According to r2SCAN+rVV10, hexafluorobutadiene adsorbed on α-cristobalite SiO2(101) with 4.9 single silanols per nm² (coverage 0.61 per nm², intact) has a net charge of the adsorbed species by Bader partitioning of -0.02 e and a ΔE_vac on adsorption of -0.10 eV.
According to rev-vdW-DF2, RhH(PF3) adsorbed on Rh(111) (remark: a ligand is bound by another atom than usual) has a net charge of the adsorbed species by Bader analysis of 0.05 e, a Δφ on adsorption at 1.01 nm² per adsorbate of -0.30 eV and a highest-frequency harmonic mode of the adsorbate of 1496 cm⁻¹.
At the r2SCAN+rVV10 level, SiH4 adsorbed on 4H-SiC(0001), with one OH on each top Si atom (coverage 1.02 per nm², intact) (remark: an idealized termination) shows a net charge of the adsorbed species by Bader partitioning of 0.01 e and a ΔE_vac on adsorption of 0.03 eV.
According to rev-vdW-DF2, CH2C(C)O adsorbed on Mo(321) has a net charge of the adsorbed species by Bader analysis of -1.71 e, a Δφ on adsorption at 1.11 nm² per adsorbate of 0.02 eV and a highest-frequency harmonic mode of the adsorbate of 3084 cm⁻¹.
At the r2SCAN+rVV10 level, WF₆ on β-Si₃N₄(0001) (6.0 F/nm², 6.0 NH/nm²) (coverage 0.67 per nm², intact) shows a net charge of the adsorbed species by Bader partitioning of -0.01 e and a ΔE_vac on adsorption of -0.12 eV.
At the rev-vdW-DF2 level, the ruthenium adatom on Ru(0001) with preadsorbed nitrogen at an areal density of 5.9 N atoms/nm² (1.02 nm² cell) shows a net charge of the adsorbed species by Bader analysis of 0.61 e, a change in work function due to adsorption of -0.66 eV and a highest-frequency harmonic mode of the adsorbate of 238 cm⁻¹.
According to rev-vdW-DF2, SiN adspecies on the Al termination of Al₃Ta(110) has a net charge of the adsorbed species by Bader analysis of -2.31 e, a Δφ on adsorption at 1.4 nm² per adsorbate of 0.25 eV and a highest-frequency harmonic mode of the adsorbate of 698 cm⁻¹.
At the r2SCAN+rVV10 level, (dimethylamino)trimethylsilane adsorbed on clean Pd(111) (coverage 0.95 per nm², intact) shows a net charge of the adsorbed species by Bader partitioning of 0.15 e and an adsorbate-induced work function change of -1.37 eV.
According to r2SCAN+rVV10, GaCl₃ adsorbed on the clean, buckled-dimer Si(100)-p(2×2) surface (coverage 0.85 per nm², intact) (remark: partly dissociated, with a bond stretched by over 18%; at best metastable, as a reacted form is lower in r2SCAN+rVV10; some Bader basins are ill defined) has a net charge of the adsorbed species by Bader partitioning of -0.95 e.
At the r2SCAN+rVV10 level, Ta(NtBu)(NEt2)3 adsorbed on bare α-Al2O3(0001) (coverage 0.73 per nm², intact) (remark: partly dissociated, with a bond stretched by over 18%) shows a net charge of the adsorbed species by Bader partitioning of -0.10 e and a ΔE_vac on adsorption of -0.81 eV.
According to rev-vdW-DF2, CH₃NC adspecies on the Si termination of Mo₅Si₃(110) has a net charge of the adsorbed species by Bader analysis of -0.57 e, a Δφ on adsorption at 1.01 nm² per adsorbate of -0.73 eV and a highest-frequency harmonic mode of the adsorbate of 3027 cm⁻¹.
At the rev-vdW-DF2 level, Hf(CH₃NCH₂)(N(CH₃)₂)3(ads) on HfN(100) with Hf/N surface termination (remark: the program warned about an electronic state) shows a net charge of the adsorbed species by Bader analysis of -1.00 e, a Δφ on adsorption at 1.54 nm² per adsorbate of -0.10 eV and a highest-frequency harmonic mode of the adsorbate of 3062 cm⁻¹.
At the r2SCAN+rVV10 level, BuSH adsorbed on bare CoSi2(111), ending in a Si-Co-Si trilayer (coverage 0.91 per nm², intact) shows a net charge of the adsorbed species by Bader partitioning of 0.09 e and an adsorbate-induced work function change of -0.96 eV.
According to rev-vdW-DF2, ring-C6 adsorbed on Al/Co-terminated CoAl(110) (ring-C6: a ring of bare carbon atoms) has a net charge of the adsorbed species by Bader analysis of -2.79 e, a Δφ on adsorption at 0.91 nm² per adsorbate of -0.13 eV and a highest-frequency harmonic mode of the adsorbate of 1268 cm⁻¹.
According to rev-vdW-DF2, WCl5 adsorbed on Si-terminated tetragonal WSi2(112) precovered with 14.5 Si per nm² (1.24 nm² cell) (remark: the search may have missed a lower arrangement of the layer) has a net charge of the adsorbed species by Bader analysis of -1.50 e, a change in work function due to adsorption of 0.64 eV and a highest-frequency harmonic mode of the adsorbate of 341 cm⁻¹.
At the rev-vdW-DF2 level, IrF₂(ads) on N-precovered Ir(211) with an N areal density of 3.7 × 10^14 cm⁻² (1.09 nm² cell) (remark: an adsorbed state may be short-lived) shows a net charge of the adsorbed species by Bader analysis of -0.49 e, a change in work function due to adsorption of 0.46 eV and a highest-frequency harmonic mode of the adsorbate of 582 cm⁻¹.